Computed values

According to r²SCAN ΔSCF on r²SCAN+rVV10 geometries, a surface Ru atom (bonded to 6 Al and 4 Ru, and to 2 C and Ru of the adsorbate; 0.3 Å above the adsorbate-free surface's top heavy atom) beside reacted RuCp2 (split into C10H9Ru (on Al and Ru) and H (on Ru)) on bare RuAl(110) (coverage 1.00 per nm²) (remark: its lab check passed, but had no case like this; other products may be lower) has a core-level Ru 3d5/2 binding-energy shift (relative to the substrate's own line) of 0.46 eV, an initial-state part of the Ru 3d5/2 shift (relative to the substrate's own line) of 0.46 eV and a final-state (screening) part of the Ru 3d5/2 shift (relative to the substrate's own line) of 0.00 eV.